Computed values

HSE06+D3 predicts that CuAgC8N6 [Cm, No. 8] has a mean distance from Ag to its 3 nearest neighbours of 2.202 Å and a mean distance from Cu to its 3 nearest neighbours of 1.914 Å.